Simulation summary

one C atom + pristine 1L-MoS<sub>2</sub> (1H phase, no substrate), translocation transition state; r2SCAN+rVV10 (remark: bonds of the sheet break open); d<sub>⊥</sub> from the sheet midplane: 1.56 Å; Bader charge on C: -0.82 e; atomic magnetic moment of C, integrated over the PAW sphere: 0.24 Bohr magnetons; closest C···S contact distance between guest and sheet: 1.65 Å; closest C···Mo contact distance between guest and sheet: 2.06 Å; maximum displacement d<sub>max</sub> of any atom in the sheet: 0.66 Å
one S atom on free-standing monolayer 1H-WSe2 with two Se vacancies, one in each face and as close as they can be, where it lands; r2SCAN+rVV10; d<sub>⊥</sub> from the sheet midplane: 1.64 Å; Bader charge on S: -0.77 e; atomic magnetic moment of S, integrated over the PAW sphere: 0.00 Bohr magnetons; closest S···W contact distance between guest and sheet: 2.37 Å; maximum displacement d<sub>max</sub> of any atom in the sheet: 0.16 Å; total magnetization: 0.00 Bohr magnetons